{"formula": "CuPd₄", "sg": "I4/mmm", "case": "Zn replacing Cu, 1 of 5 replaced", "xc": "HSE06 hybrid DFT", "DOS within ~0.4 eV of E_F [states/eV per atom]": 0.816}
{"formula": "Bi₆CaLa", "sg": "P4/mmm", "case": "neutral Bi vacancy (next to 8 Bi, 2 Ca and 2 La), supercell of 32 atoms", "xc": "optPBE-vdW", "remark": "doubtful", "DOS within ~0.4 eV of E_F [states/eV per atom]": 0.604}
{"formula": "Cu₅Sn", "sg": "F4̄3m", "case": "Cd replacing Sn, 1 of 4 replaced", "xc": "DFT (PBEsol)", "DOS within ~0.4 eV of E_F [states/eV per atom]": 0.381}
{"formula": "Ge₆Ni₆Zr", "sg": "P3̄1m", "xc": "HSEsol", "DOS within ~0.4 eV of E_F [states/eV per atom]": 0.428}